Compound	Case	Functional	Remark	Result
Na2Si2O5 glass	one triplet O2 molecule, at one cell's bottleneck, in a ring of 2 Na, 5 Si and 7 O atoms, centred 2.02 Å from the nearest atom of the undisturbed glass, closest contact O to O 2.37 Å, at the transition state	r2SCAN+rVV10	a learned potential made the glass; bonds of the glass change; the search can miss sites where the gas takes an electron or reacts; a lower path may be missing	atoms-in-molecules (AIM) net molecular charge -0.17 e; integrated spin density on the molecule divided by the free-molecule value 0.93; bond length r of the molecule 1.239 Å; maximum host-atom displacement 0.59 Å; host strain energy 0.60 eV
GeO2 glass	one H2 molecule, most favorable site in one cell, center to nearest glass atom 2.89 Å before insertion, shortest contact after insertion 2.75 Å for H–O, no thermal motion	r2SCAN+rVV10	a learned potential made the glass	atoms-in-molecules (AIM) net molecular charge 0.01 e; bond length r of the molecule 0.748 Å; maximum host-atom displacement 0.07 Å; host strain energy 0.00 eV